gas-phase reaction e + AsCl₂(NCO) → AsCl(NCO) + Cl⁺ + 2e by CCSD(T)//ωB97X-D3(BJ) (remark: not checked against measurements) -> 0 K thermochemical limit for the reaction 16.07 eV
low-density amorphous structure of InGaZnO₄ at 5.53 grams per cubic centimetre, O atom (bonded to 2 In and 1 Ga; 2.97 Å from the defect) at interstitial H (charge -1; as a hydroxyl; nearest metals Zn at 2.6 Å, In at 2.8 Å, Ga at 2.9 Å, Ga at 2.9 Å and In at 3.1 Å) by HSE06 on r2SCAN geometries (remark: such values missed their lab check; a learned potential made the glass; it may ionize in a larger cell; metals trap two of the electrons, and in HSE06 such forms are almost never as stable as charge +1) -> ¹⁷O quadrupolar coupling constant C_Q 4.98 MHz
bare GaN(10-10), etch step *GaCl + Cl2(g) → *GaCl-Cl + Cl (on 1 N) (Cl2 splitting its Cl-Cl bond; once the site has reacted with 1 Cl2), 0.99 nm² cell by ωB97M-V//r2SCAN+rVV10 (remark: not checked against measurements; other bonds change too; the product is barely a minimum; the product isn't quite the equation's) -> reaction energy from the separated reactants to the product -2.40 eV
CrB-type BV, J ⟂ [001] within the (010) surface plane, single crystal, Fuchs-Sondheimer-type diffuse surfaces with p = 0 by r2SCAN + a Boltzmann size-effect model (remark: not checked against measurements; its bulk resistivity comes from a calculation that missed its lab check) -> line resistivity at 295 K (5 nm CD, aspect ratio 1) 55.1 uOhm cm, line resistivity at 295 K (10 nm CD, aspect ratio 1) 34.2 uOhm cm, line resistivity at 295 K (20 nm CD, aspect ratio 1) 23.5 uOhm cm
Me-amd/Al₃Sc(111) (Al/Sc-terminated), 2.03 nm² cell, Me-amd: N,N'-dimethylacetamidinate by rev-vdW-DF2 -> work function of the adsorbate-covered surface at 0.5 per nm² 4.11 eV, average Bader charge per adsorbate at a coverage of 0.5 nm⁻² -2.23 e, work function of the adsorbate-covered surface at 1.0 per nm² 3.83 eV, average Bader charge per adsorbate at a coverage of 1.0 nm⁻² -2.24 e, work function of the adsorbate-covered surface at 1.5 per nm² 3.59 eV, average Bader charge per adsorbate at a coverage of 1.5 nm⁻² -2.25 e
AlEt3 adsorbed on bare rutile SnO2(110), intact molecule, surface coverage 0.78 nm^-2 by RPBE-D3//r2SCAN+rVV10 (remark: not checked against measurements; its spin isn't that in which it was relaxed; the gap nearly closes, so it's sensitive to the cell and method; depends on the slab's thickness; counts from the monomer, though the vapour can be largely dimers; at best metastable, as a reacted form is lower in r2SCAN+rVV10) -> E_ads (negative for stable adsorption) -2.07 eV
amorphous In-Ga-Zn-O (In:Ga:Zn = 1:2:1), O atom (bonded to 1 In and 2 Ga; 2.78 Å from the defect) at an O vacancy (charge +2; the missing O was bonded to 2 Ga and 1 Zn; nearest metals Zn at 2.2 Å, Ga at 2.3 Å, Ga at 2.3 Å, Ga at 3.0 Å and Ga at 3.2 Å) by LAK on r2SCAN geometries (remark: such values missed their lab check; a learned potential made the glass) -> ¹⁷O quadrupolar coupling constant C_Q 3.40 MHz
cobalt–tungsten neutral-atom pair in isolation, lowest state found, φ defined by V(r) = (Z_1Z_2e²/4πε_0r)φ(r) by scalar-relativistic r2SCAN (remark: not checked against measurements) -> Coulomb screening factor for atoms 0.3 Å apart 0.113, Coulomb screening factor for atoms 0.35 Å apart 0.0874, Coulomb screening factor for atoms 0.4 Å apart 0.0673, Coulomb screening factor for atoms 0.45 Å apart 0.0527, Coulomb screening factor for atoms 0.5 Å apart 0.0419, Coulomb screening factor for atoms 0.6 Å apart 0.0269